Calculated properties

According to hybrid DFT (HSE06), a carbon-for-nitrogen substitution (next to 2 Al, 3 In and 1 Sc) in ScIn₂AlN₄ (P2/m, no. 10) (1-in-16 replacement) (remark: doubtful: the moment doesn't fit the electron count, so bands are partly filled on this k-mesh) has a computed largest gap near EF of 1.529 eV, a computed occupied-unoccupied gap of 0.000 eV, a net μ_spin per cell of 0.750 μB and a max. atomic spin moment ms of 0.163 μB.

At the hybrid DFT (HSE06) level, Cd₂Ta₂O₇ (C2/m, no. 12) shows an absorption edge at α = 10 μm⁻¹ of 5.334 eV, an optical reflectance for 589 nm light of 9.886 %, a n(589 nm) of 1.917, an Im(ñ) at 589 nm of 0.000, a n(193 nm) of 2.417 and an Im(ñ) at 193 nm of 0.656.